Calculated properties

Q: What does LDA give for Al3P2As (P3m1)?
A: The hole mass (harmonic mean over directions) is 0.309 m_e, the shear modulus (Hill average) is 45.20 GPa, the Young's modulus (Hill average) is 115.2 GPa, the elastic constant C11 is 154.3 GPa and the elastic constant C12 is 55.20 GPa.

Task: estimate the PBE result for LiAlSn2O6 (R3) (remark: doubtful).
Answer: hole mass (harmonic mean over directions) 1.875 m_e

Q: What does PBE give for ordered CaMg0.5Zn1.5O3 (No. 146) ((0001) plane strained biaxially by -2%)?
A: The hole mass (harmonic mean over directions) is 2.003 m_e, the energy relative to the unstrained cell is 5.078 meV/atom and the mean in-plane stress, positive in tension is -2.889 GPa.

Q: What does PBE+D3 give for SiC (silicon carbide) (No. 156) (external pressure of 1.5 GPa)?
A: The hole mass (harmonic mean over directions) is 0.575 m_e.
Measurements on SiC (α, hexagonal, P63mc) at ambient pressure find a hole mass of 1 m_e.

Q: What does PBE+rVV10L give for ordered Hf0.5Zr0.5Si0.5Ge0.5O4 (No. 119) ((001) plane strained biaxially by +3.6%)?
A: The hole mass (harmonic mean over directions) is 2.453 m_e, the energy relative to the unstrained cell is 27.95 meV/atom and the mean in-plane stress, positive in tension is 10.55 GPa.

Task: estimate the mBJ result for tetragonal SrTiO3 (I4/mcm) (-3.6% biaxial strain in the (001) plane, other dimensions held) (remark: doubtful).
Answer: hole mass (harmonic mean over directions) 1.924 m_e

Task: estimate the PBEsol result for ordered Na0.25Li0.75H2N (No. 5) (external pressure of 4.5 GPa).
Answer: hole mass (harmonic mean over directions) 3.338 m_e

Task: estimate the r2SCAN result for a sheet of CdF2 (cadmium fluoride) (uniaxial strain εxx = +1.6%, x ∥ shortest lattice vector) (remark: doubtful).
Answer: hole mass (harmonic mean over directions) 1.984 m_e

Q: What does PBE give for indium aluminum phosphide (In5AlP6) (No. 6) ((001) plane strained biaxially by -1%)?
A: The hole mass (harmonic mean over directions) is 0.163 m_e, the energy relative to the unstrained cell is 2.243 meV/atom and the mean in-plane stress, positive in tension is -1.412 GPa.

Task: estimate the AM05 result for zinc tin oxide (ZnSn5O6) (No. 99).
Answer: hole mass (harmonic mean over directions) 1.315 m_e

Task: estimate the PBEsol result for CsTlCl3 (Fm-3m).
Answer: hole mass (harmonic mean over directions) 0.574 m_e

Q: What does revTPSS give for potassium lanthanum titanium oxide (KLaTi2O6) (No. 38) (remark: doubtful)?
A: The hole mass (harmonic mean over directions) is 1.242 m_e.

Task: estimate the rev-vdW-DF2 result for ScAlO3 (scandium aluminate) (No. 160) (-1% uniaxial strain parallel to [11-20]).
Answer: hole mass (harmonic mean over directions) 0.882 m_e, energy relative to the unstrained cell 0.740 meV/atom and uniaxial stress, positive in tension -2.242 GPa

Q: What does PBEsol give for BC8 carbon?
A: The hole mass (harmonic mean over directions) is 0.484 m_e.
In experiments on C (diamond, Fd-3m), the hole mass is 1.1 m_e (single crystal, 1e+16 carriers per cm³, 300 K, type IIb, p-type, optical).

Q: What does PBE give for a sheet of Sb2STe2 (-2.4% in-plane biaxial strain)?
A: The hole mass (harmonic mean over directions) is 0.737 m_e, the energy relative to the unstrained cell is 5.323 meV/atom and the mean in-plane stress, positive in tension is -1.176 N/m.

Task: estimate the LDA result for ordered BeI1.25Br0.75 (No. 1) ((001) plane strained biaxially by -0.5%).
Answer: hole mass (harmonic mean over directions) 2.979 m_e

Q: What does PBE give for GaAlPSb (Cm) (on the lattice of GaAlAsSb) (remark: doubtful: the gap is so narrow that the bands may be inverted)?
A: The hole mass (harmonic mean over directions) is 0.241 m_e.

Q: What does r²SCAN+rVV10 give for Sn2SSe (Pmn21)?
A: The hole mass (harmonic mean over directions) is 0.324 m_e.

Q: What does r²SCAN+rVV10 give for Ta2O5 (tantalum pentoxide) (No. 65) (+1% equibiaxial strain in (100), other strain components zero)?
A: The hole mass (harmonic mean over directions) is 2.158 m_e, the energy relative to the unstrained cell is 4.808 meV/atom and the mean in-plane stress, positive in tension is 5.891 GPa.

Q: What does PBE give for potassium lanthanum tin oxide (KLaSn2O6) (No. 123) (+1.5% equibiaxial strain in (001), other strain components zero) (remark: doubtful)?
A: The hole mass (harmonic mean over directions) is 1.950 m_e and the energy relative to the unstrained cell is 5.706 meV/atom.

Q: What does PBE give for tantalum niobium vanadium oxide (TaNb2VO10) (No. 6) (remark: doubtful)?
A: The hole mass (harmonic mean over directions) is 2.135 m_e.

Task: estimate the PBEsol result for calcium hafnium nitride (Ca4HfN4) (No. 2) (+2% equibiaxial strain in (100), other strain components zero).
Answer: hole mass (harmonic mean over directions) 2.286 m_e, energy relative to the unstrained cell 8.512 meV/atom and mean in-plane stress, positive in tension 4.129 GPa

Q: What does PBEsol give for clinoenstatite (magnesium metasilicate) (No. 14) ((010) plane strained biaxially by -1.6%)?
A: The hole mass (harmonic mean over directions) is 5.545 m_e, the energy relative to the unstrained cell is 4.108 meV/atom and the mean in-plane stress, positive in tension is -4.003 GPa.

Task: estimate the AM05 result for titanium dioxide(B) (No. 12) (+3.6% uniaxial strain parallel to [001]).
Answer: hole mass (harmonic mean over directions) 3.123 m_e, energy relative to the unstrained cell 8.723 meV/atom and uniaxial stress, positive in tension 6.197 GPa
In the lab, unstrained TiO2 (anatase, I41/amd) shows a hole mass of 0.8 m_e (298 K).

Task: estimate the LDA result for lanthanum scandium aluminum oxide (La2ScAlO6) (No. 12).
Answer: hole mass (harmonic mean over directions) 1.403 m_e

Task: estimate the LDA (VWN) result for AlBN2 (No. 115) ((001) plane strained biaxially by -1.2%) (remark: doubtful).
Answer: hole mass (harmonic mean over directions) 0.740 m_e

Q: What does SCAN give for ordered Hf0.5Ti0.5O2 (No. 31) (external pressure of 20 GPa)?
A: The hole mass (harmonic mean over directions) is 3.783 m_e.

Q: What does LAK give for AlB2N3 (No. 42)?
A: The hole mass (harmonic mean over directions) is 1.127 m_e.

Task: estimate the PBEsol result for InAlN2 (P3m1) (+1% biaxial strain in the (0001) plane).
Answer: hole mass (harmonic mean over directions) 0.398 m_e, energy relative to the unstrained cell 2.418 meV/atom and mean in-plane stress, positive in tension 2.909 GPa

Q: What does LDA give for GeSiN2O (No. 4) ((001) plane strained biaxially by -2.4%)?
A: The hole mass (harmonic mean over directions) is 1.624 m_e, the energy relative to the unstrained cell is 11.65 meV/atom and the mean in-plane stress, positive in tension is -5.946 GPa.

Q: What does r2SCAN give for scandium indium aluminum nitride (Sc3InAl2N6) (No. 5) (-2% uniaxial strain parallel to [001])?
A: The hole mass (harmonic mean over directions) is 0.541 m_e, the energy relative to the unstrained cell is 5.457 meV/atom and the uniaxial stress, positive in tension is -8.191 GPa.

Task: estimate the GFN1-xTB (tight binding) result for AlB5N6 (Amm2) (remark: doubtful: it relaxed to a cell whose proportions differ from the given one's by over 8%).
Answer: hole mass (harmonic mean over directions) 1.803 m_e